Calculated properties

According to RPBE, NiAl (No. 221) (under uniaxial tension along [221], all other stress components relaxed) (remark: not checked against measurements; in r2SCAN an instability sets in before the peak) has a nominal tensile strain at the stress maximum of 20 %.

According to r²SCAN-D4//ωB97X-D3(BJ), an intermediate in the gas-phase ligand metathesis WHF5 + AlH3 → WH2F4 + AlH2F (spin multiplicity 1, containing both the breaking and the forming bonds) (remark: not checked against measurements) has an enthalpy relative to the separated reactants at 298 K of -171.8 kJ mol⁻¹.

At the ωB97M-V/SMD//B3LYP-D4 with 12 explicit outer waters and a learned potential's vibrations level, the aqueous conversion of [Co(C7H5O2)(H2O)5]⁺ (octahedral, quartet, ligand bound by 1 carboxyl O) to [Co(C7H5O2)(H2O)4]⁺ (octahedral, quartet, ligand bound by 2 carboxyl O) (balanced by liquid water; ligand, in any protonation state: benzoate) (remark: not checked against measurements; unsure by about 10 kJ/mol) shows a standard ΔG at 25 °C of 8.0 kJ mol⁻¹.

According to r2SCAN meta-GGA, SiC (No. 186) (B4 structure, tensile axis ∥ [2-1-10], uniaxial stress state) (remark: not checked against measurements) has a nominal tensile strain at the stress maximum of 27.5 %.

At the HSE06 hybrid DFT level, a ruthenium-for-titanium substitution (RuTi) in tetragonal SrTiO3 (No. 140) (charge +1, spin 3/2, about C1 symmetry, nucleus: Ru with 6 O at 1.90 to 1.96 Å, part of the defect and with the most spin) (remark: transition-metal guests' couplings missed their lab check; some of the distortion may be the host's own; the orbital term is left out, and may be large) shows a ¹⁰¹Ru isotropic hyperfine constant of 69.0 MHz and an axial component b of the ¹⁰¹Ru hyperfine tensor (A∥ = A_iso + 2b) of 0.09 MHz.

According to RPBE//rev-vdW-DF2, Zn(C2H5)2 on the (0001) surface of ruthenium precovered with 4.9 C2H5 species per nm² (simulation cell of 1.02 nm² in the surface plane) (remark: the same calculation in rev-vdW-DF2 missed its lab check on clean surfaces; an adsorbed state may be short-lived; the layer has a lower arrangement that the search missed; the search may have missed a lower arrangement of the layer) has a chemisorption or physisorption energy (negative if bound) of 0.89 eV.

According to LAK on r²SCAN geometries, GaAs (F-43m) with Ca on 6.25% of the Ga sites (1.4×10²¹ cm⁻³) (periodic array of neutral dopants, at the undoped r2SCAN lattice, no spin-orbit coupling) (remark: not checked against measurements) has a band-unfolding weight on the Fermi surface of 60 %, a contribution of calcium orbitals to the band on the Fermi surface (FS) of 5.5 % and a projected weight of the undoped band on the atom to be replaced, at the Fermi surface of 1.8 %.

According to PBEsol on r²SCAN geometries, Ir interstitial in a-Si4O5N2 (mean of per-cell minimum-energy sites) (remark: not checked against measurements; a learned potential made the glass; an electronic state is unsure) has a (2+/1+) CTL above the VBM of 0.16 eV and a (1+/0) CTL above the VBM of 0.79 eV.

At the r²SCAN on r²SCAN+rVV10 geometries level, the reaction Si-CH3 + CH3OH → Si-OCH3 + CH4 of one molecule with one Si-CH3 bond in non-crystalline SiC hydrogenated to 42 at.% H (cell formula Si40C44H60) (one low-TS site: 1.87 Å Si–C bond, target Si with 1 H and 3 C nearest neighbours, departing C with 3 H and 1 Si nearest neighbours at angles of 107°, 112° and 114° to the bond) (remark: not checked against measurements; the glass is a bond-switching model) shows a pre-reaction complex (PRC) formation energy from the free gas molecule and the empty glass host of 0.27 eV.

At the r²SCAN+rVV10 with HSE06 band edges level, a lithium interstitial defect (Li_{i}) in gamma-InSe (remark: a lower state may be missing) shows a maximum stable charge state of 1 e and a lowest thermodynamically stable charge state of 0.00 e.

At the rev-vdW-DF2 level, the dissociation of adsorbed O2 into 2 adsorbed O atoms on Rh(211) at an EtCp coverage of 1.7 nm⁻² (simulation cell of 1.78 nm² in the surface plane) (remark: not checked against measurements; it may split as it lands) shows a ΔEr (each adsorbed species calculated separately) of -2.65 eV.

According to LAK on r²SCAN geometries, an O atom (bonded to 1 In, 1 Ga and 2 Zn; 3.96 Å from the defect) at an O vacancy with one H 2.3 Å away (charge -1; as H on metal; the missing O was bonded to 3 In and 1 Ga; the metals nearest to the vacant site are In at 1.9 Å, In at 1.9 Å, Ga at 2.1 Å, In at 2.6 Å and Ga at 3.6 Å) in InGaZnO4 in the amorphous phase (remark: such values missed their lab check; a learned potential made the glass; it may ionize in a larger cell; metals trap two of the electrons, and in HSE06 such forms are almost never as stable as charge +1; the sign means little, as η is near 1) has a ¹⁷O C_Q of -2.48 MHz.

At the PBEsol on HSE06 geometries level, F on O's site next to Sn on Hf's site in monoclinic HfO2 (P21/c) (charge 0, spin 1/2, on the O site with 3 Hf at a mean 2.08 Å, about C1 symmetry, nucleus: F with 2 Hf at 2.08 to 2.21 Å and 1 Sn at 2.34 Å, part of the defect, 2.34 Å from the atom with the most spin) (remark: this charge is never the stable one) shows a net unpaired spin inside the atomic Voronoi polyhedron of 0.052 electrons.

According to r2SCAN meta-GGA, an ordinary near-interface As–As bond in Al2O3/GaAs(001) (As-terminated substrate) (1.0 Å into the GaAs from interface 1, the upper As-terminated (001) face of GaAs against Al2O3, at a site bonded to 1 As + 2 Ga) (remark: one site in one model; shallow levels aren't counted) has a defect charge q stable over the whole GaAs bandgap of 0.00 e.

At the rev-vdW-DF2 level, MoBr4 on H-precovered Mo(110) (10.7 H/nm²) (simulation cell of 1.12 nm² in the surface plane) (remark: this method missed its lab check on clean surfaces; it may split as it lands; an adsorbed state may be short-lived) shows an E_ads − E_ads(clean surface), positive if weaker of 1.37 eV.

According to PBEsol ΔSCF on r²SCAN+rVV10 geometries, a surface Ti atom (bonded to 5 N, and to C of the adsorbate; 0.1 Å below the adsorbate-free surface's top heavy atom; one of 2 alike) beside intact adsorbed BMe3 on clean TiN(100) slab (adsorbed at a surface density of 0.86 × 10¹⁴ per cm²) (remark: its lab check passed, but had no case like this; its calibration, in a metal, may not carry over) has a Ti 2p3/2 binding energy (referenced to the Fermi level, calibrated to one measured line) of 454.80 eV.